Simulation summary

We ran DFT (r2SCAN) on niobium substituting for lanthanum (Nb$_\text{La}$) in A-type La$_2$O$_3$ and found that its Bader charge of the Nb atom in charge state +2 is 2.77 e, its Bader charge of the Nb atom in charge state +1 is 2.38 e, its Bader charge of the Nb atom in charge state -1 is 1.51 e and its Bader charge of the Nb atom in charge state -2 is 1.37 e.
We ran DFT (r2SCAN) on niobium substituting for cerium (Nb$_\text{Ce}$) in cubic CeO$_2$ (remark: this charge state isn't settled) and found that its Bader charge of the Nb atom in charge state +2 is 2.84 e.